{"compound": "orthorhombic SrGeSe2", "space_group": "#26", "method": "r²SCAN+rVV10", "formation energy [eV atom⁻¹]": -1.29}
{"compound": "Zr2InN", "space_group": "P63/mmc", "method": "r2SCAN", "equilibrium crystal shape (ECS) elongation": 1.28, "flatness of the equilibrium crystal habit": 1, "surface area fraction of the dominant form on the equilibrium crystal shape [%]": 48, "area-averaged γ of the equilibrium crystal shape (ECS) [J/m²]": 1.61, "E_f of a 5 nm nanoparticle [eV atom⁻¹]": -0.998, "sphericity (Wulff construction)": 0.93}
{"compound": "monoclinic GaSi3C3N", "space_group": "#6", "system": "He interstitial (He(i))", "method": "r2SCAN", "remark": "in a cell of 16 atoms", "binding energy of an extra helium atom to the host lattice [eV]": -2.25, "volume occupied by a single inserted He atom [Å³]": 3.4}
{"compound": "orthorhombic Ag2GeS3", "space_group": "#36", "system": "H interstitial (H(i))", "method": "r²SCAN, against HSE06's band edges", "donor ionisation energy (EC − ED) [eV]": 0.40, "distance of the deepest charge transition level from the closer band edge [eV]": 0.40, "defect acceptor level above the valence band edge [eV]": 1.23, "H⁺ interstitial formation energy at the valence band edge [eV]": 0.25}